Calculated properties

Au2In6Sn (P-3m1), neutral Sn vacancy, 36-atom cell by hybrid DFT (HSE06) => DOS within ~0.4 eV of E$_F$ 0.344 states/eV per atom
hexagonal Mg$_2$Si (P$\bar{6}$2m), neutral Mg on the Si site (Mg$_\text{Si}$) (site 1 of 2), 54-atom cell by hybrid DFT (HSE06) => DOS within ~0.4 eV of E$_F$ 0.209 states/eV per atom
tetragonal BaCaRh$_2$Ge$_2$ (P4mm), neutral Ge on the Rh site (Ge$_\text{Rh}$), 24-atom cell by r2SCAN+SOC => DOS within ~0.4 eV of E$_F$ 0.557 states/eV per atom
hexagonal VW$_5$N$_6$ (P$\bar{6}$m2), C-for-N substitution (C$_\text{N}$) (site 1 of 3), 1 in 24 by hybrid DFT (HSE06) => DOS within ~0.4 eV of E$_F$ 0.400 states/eV per atom
orthorhombic ordered HfAl$_{0.5}$Ga$_{2.5}$ (Cmmm) by HSEsol => DOS within ~0.4 eV of E$_F$ 0.232 states/eV per atom
monoclinic Zr$_4$GeP$_2$ (P2$_1$/m), neutral P-site vacancy (V$_\text{P}$), 28-atom cell by MS-PBEl => DOS within ~0.4 eV of E$_F$ 0.537 states/eV per atom
cubic CuS (F$\bar{4}$3m) by DFT (LDA) => DOS within ~0.4 eV of E$_F$ 0.757 states/eV per atom
Sc3HfCo4 (Pmmm) by DFT (r2SCAN) => DOS within ~0.4 eV of E$_F$ 0.392 states/eV per atom, spin polarisation near the Fermi level 25.81 %, highest spin magnetic moment among all atomic sites 1.112 μB
monoclinic Ti$_5$Ir$_6$Zn (C2/m), neutral Zn on the Ti site (Zn$_\text{Ti}$) (site 3 of 3), 24-atom cell by DFT (r2SCAN) => DOS within ~0.4 eV of E$_F$ 0.487 states/eV per atom
tetragonal Ba$_2$Ag$_4$InSn$_3$ (P$\bar{4}$m2) by DFT (PBEsol) => DOS within ~0.4 eV of E$_F$ 0.498 states/eV per atom
Hf2AlN MAX phase (P63/mmc), neutral Al-on-Hf antisite, 32-atom cell by AM05 => DOS within ~0.4 eV of E$_F$ 0.337 states/eV per atom
triclinic RhCo$_5$Ni$_4$ (P1), Cu-for-Ni substitution (Cu$_\text{Ni}$) (site 2 of 4), 1 in 12 by DFT (LDA) => DOS within ~0.4 eV of E$_F$ 1.324 states/eV per atom, spin polarisation near the Fermi level -46.40 %, total spin magnetic moment of the cell 33.39 μB, highest spin magnetic moment among all atomic sites 1.663 μB
monoclinic Lu$_4$B$_3$C$_4$ (P2/m), neutral Lu-site vacancy (V$_\text{Lu}$) (11-fold site), 44-atom cell by DFT (PBEsol) => DOS within ~0.4 eV of E$_F$ 0.232 states/eV per atom
monoclinic Au$_4$Ag$_2$Li$_2$Cd (C2/m) by DFT (PBEsol) => DOS within ~0.4 eV of E$_F$ 0.262 states/eV per atom, ΔE$_{mix}$ vs. C2/m Au$_4$Ag$_2$Li$_3$ and C2/m Au$_4$Ag$_2$Cd$_3$ -12.22 meV per atom
orthorhombic YScGe$_2$ (Pmc2$_1$), neutral Sc on the Y site (Sc$_\text{Y}$), 32-atom cell by DFT (LDA) => DOS within ~0.4 eV of E$_F$ 0.526 states/eV per atom
tetragonal Pd$_2$Si (P4/nmm), Al-for-Si substitution (Al$_\text{Si}$), 1 in 8 by DFT (r2SCAN) => DOS within ~0.4 eV of E$_F$ 0.149 states/eV per atom